First-principles data

With PET-MAD-S 1.6 (machine-learned potential), we obtain for Bi2P2Se3 (No. 166) (remark: doubtful: it relaxed to a cell whose proportions differ from the given one's by over 8%) a lowest zone-center optical phonon frequency (negative if imaginary) of -155.5 cm^-1.
With DFT-PBE, we obtain for rhombohedral antimony (No. 166) (under biaxial strain of -1% in the (0001) plane) a lowest zone-center optical phonon frequency (negative if imaginary) of 112.7 cm^-1.
Calculations on HfZrN2 (P-6m2) with SevenNet-l3i5 (machine-learned potential) yield a lowest zone-center optical phonon frequency (negative if imaginary) of 147.7 cm^-1.
With PET-OMat-S (machine-learned potential), we obtain for SnZnSSe (No. 123) a lowest zone-center optical phonon frequency (negative if imaginary) of -104.8 cm^-1.